DFT results

CoNbO4 (C2/m)
functional: HSE06
calculated smallest direct gap: 3.37 eV

1:2 ordered perovskite Ba3MgTa2O9
functional: r²SCAN
theoretical density: 7.61 g/cc
energy above the convex hull of competing phases: -69 meV/atom
E_coh: 6.60 eV/atom
experiment: density = 7.637 g/cm³ (perovskite, theoretical density from lattice constants)